Computed values

Q: What does rev-vdW-DF2 give for the reaction Ti(CH3CH(CH3)O)3(NH)* → Ti(CH3CH(CH3)O)3* + NH* on N/Ti-terminated TiN(100)?
A: The Ti-N distance in the transition state (breaking bond) is 3.37 Å, the magnitude of the transition state's imaginary frequency (rigid slab) is 103 cm-1, the net Bader charge on the adsorbate in the transition state is -1.14 e and the zero-point correction to the forward barrier is 0.00 eV.